Computed values

## Ti2Ta2Co4Al5Ni3 (Cm)
BEEF-vdW results
remark: doubtful: it includes the strain energy of another functional's geometry
formation energy referenced to the Pmm2 phases of TiTaCo2Al4 and TiTaCo2Ni4: 73.13 meV per atom